Computed values

According to HSE06, Hf7CeO16 (#1) has a mean atomic volume of 11 Å³ per atom.